With r2SCAN + Landauer transport, we obtain for F at the Σ3 (112)[1-10] symmetric tilt grain boundary (coherent twin) in bcc Mo (interstitial, 1.37 solute atoms per nm²) (remark: this method missed its lab check on pure metals' clean boundaries; may not be converged) an excess specific resistance relative to the clean boundary of 0.138 fΩ m², an AR of 0.791 fΩ m², a mean reflection coefficient for electrons of 48.7 % and a ballistic Landauer conductance per unit area of 0.6155 ×10¹⁵ S/m².